Task: estimate the r2SCAN meta-GGA result for Hf2O [Pnnm].
Answer: shear modulus 119 GPa and Young's modulus E 293 GPa